DFT results

When interstitial H at the Σ9 (221)[1-10] symmetric tilt grain boundary in diamond-cubic Si (charge number -1, interfacial solute concentration of one atom per 1.33 nm^2) is calculated with GGA-PBEsol (remark: not checked against measurements; no finite-size charge correction; its zero is rough, as the thin grains aren't like the bulk), the energy change on moving the solute from an interstitial site in bulk Si to the most stable segregation site is -0.14 eV.